With hybrid DFT (HSE06), we obtain for zinc cobalt iridium sulfide (Zn$_2$Co$_3$IrS$_8$) [P4$_3$32] a calculated min. direct gap of 1.92 eV and a calculated electronic band gap E$_g$ with SOC included of 1.80 eV.
With hybrid DFT (HSE06), we obtain for SrCoN [Cmcm] a calculated min. direct gap of 0.65 eV.
With hybrid DFT (HSE06), we obtain for MnGa(AsO$_4$)$_2$ [C2] a calculated min. direct gap of 3.74 eV, a density ρ of 3.62 g/cm3 and an energy relative to competing phases of 47 meV atom⁻¹.
Calculations on cesium copper niobium sulfide (Cs$_2$CuNbS$_4$) [Imm2] with hybrid DFT (HSE06) yield a calculated min. direct gap of 3.11 eV and a calculated electronic band gap E$_g$ with SOC included of 2.91 eV.
With hybrid DFT (HSE06), we obtain for IrSbP [P2$_1$/c] a calculated min. direct gap of 1.48 eV and a calculated electronic band gap E$_g$ with SOC included of 1.39 eV.
Calculations on MgAl$_2$GeN$_4$ [Pmn2$_1$] with DFT (r2SCAN) yield a calculated min. direct gap of 4.08 eV.
With DFT (r2SCAN), we obtain for barium palladium aluminum oxide (BaPdAl$_2$O$_5$) [Ama2] a calculated min. direct gap of 1.72 eV.
With hybrid DFT (HSE06), we obtain for Li$_{24}$Zr$_6$O$_{19}$(O$_2$)$_5$ [Cm] a calculated min. direct gap of 4.48 eV.
With r2SCAN+rVV10, we obtain for CuSnOF$_7$ [Pc] a calculated min. direct gap of 0.06 eV.
With hybrid DFT (HSE06), we obtain for diboron trioxide [R$\bar{3}$c] a calculated min. direct gap of 7.00 eV.
With hybrid DFT (HSE06), we obtain for CdBr2Cl3 [P-1] a calculated min. direct gap of 2.60 eV and a calculated electronic band gap E$_g$ with SOC included of 2.52 eV.
With hybrid DFT (HSE06), we obtain for tungsten molybdenum nitride (W$_2$MoN$_6$) [R32] a calculated min. direct gap of 1.57 eV.